Calculated properties

a short-circuited Pt(001)/KNbO3(001)/Pt(001) capacitor with a tetragonal P4mm film (film 16 cation planes thick, bottom/top terminal layers NbO2/KO, fcc Pt electrodes adopting the film's in-plane lattice parameter, abrupt, single-domain, polarization directed toward the upper interface, layer count begins at the interface the polarization points away from) was studied in r2SCAN+rVV10 (remark: not checked against measurements), where its average cation charge from Bader analysis in cation layer 13 equals 2.84 e, its average cation charge from Bader analysis in cation layer 14 equals 0.83 e, its average cation charge from Bader analysis in cation layer 15 equals 2.80 e and its average cation charge from Bader analysis in cation layer 16 equals 0.80 e.